DFT results

formula & space group & case & theory & remark & near-Fermi-level density of states (DOS, window half-width ≈ 0.4 eV) [states/eV per atom] \\
\hline
TiPt4Te6Se4 & P3m1 & +2.4% biaxial strain in the (0001) plane, other dimensions held & GGA-PBEsol & doubtful & 0.393 \\